Computed values

N2TaTi [#8]
functional: PBE
remark: doubtful: it includes the strain energy of another functional's geometry
formation energy: -1.01 eV per atom

Ga2InAsSb2 [Imm2]
functional: PBE
remark: doubtful: it includes the strain energy of another functional's geometry
formation energy: -0.19 eV per atom

ScRe6Sn6 [P6/mmm]
functional: PBE
formation energy: 0.29 eV per atom

Ba2OCl2 [Cmmm]
functional: RPBE
formation energy: -2.59 eV per atom

α-Cl9Cs3Sb2 [#150]
functional: LDA
remark: doubtful: it includes the strain energy of another functional's geometry
formation energy: -1.61 eV per atom

Al2Si2Y [#164]
functional: r2SCAN+rVV10
remark: doubtful: it includes the strain energy of another functional's geometry
formation energy: -0.43 eV per atom

C2Hf2SiTa [#156]
functional: r2SCAN
remark: doubtful: it includes the strain energy of another functional's geometry
formation energy: -0.86 eV per atom

Cu9EuMg2 [#194]
functional: LDA
formation energy: -0.15 eV per atom

HfZr [#166]
functional: r2SCAN
formation energy: 0.08 eV per atom

GeSiSn [#8]
functional: r2SCAN+SOC
remark: doubtful: it includes the strain energy of another functional's geometry
formation energy: 0.09 eV per atom

Ge5N8Sn [#216]
functional: PBE
formation energy: 0.13 eV per atom

Cu9NiPt2 [#123]
functional: MACE-MPA-0 (machine-learned potential)
formation energy: -0.09 eV per atom

La2O2Sb [#139]
functional: r2SCAN
formation energy: -3.00 eV per atom

NbO8Si2Y [#82]
functional: PBE
formation energy: -2.79 eV per atom

Al3C3Sc [#194]
functional: r2SCAN
formation energy: -0.55 eV per atom

B3InSb4 [#160]
functional: PET-OMAD-S (machine-learned potential)
formation energy: 0.38 eV per atom